Simulation summary

1. m-HfO2, defect pair of a Nb-for-Hf substitution and a Sc-for-Hf substitution, charge +1, spin 1/2, about C1 symmetry, nucleus: O with 2 Hf at 2.15 to 2.23 Å and 1 Sc at 2.19 Å, with the most spin: HSE06 principal ¹⁷O hyperfine value (smallest in size) 76.1 MHz, principal ¹⁷O hyperfine value (middle in size) 76.8 MHz, principal ¹⁷O hyperfine value (largest in size) -287 MHz, core-polarization part of the isotropic ¹⁷O hyperfine coupling 103 MHz
2. α-quartz SiO2(10-10) with 7.6 vicinal silanols per nm², after adsorbing 1.5 HCl per nm², 1.31 nm² surface cell: r2SCAN+rVV10 (remark: from a provisional projection) mean H-Cl ICOHP (added H bonded to 1 Cl) -7.26 eV, mean H-Cl bond order ICOBI (added H bonded to 1 Cl) 0.77